Computed values

NbO5V (010) (Cm, monoclinic), 9.3 Å film
functional: PBE
surface energy: 0.54 J/m²

face-centered cubic Ru (111), 8.7 Å film
functional: revPBE
remark: doubtful: it includes the strain energy of another functional's geometry
surface energy: 2.27 J/m²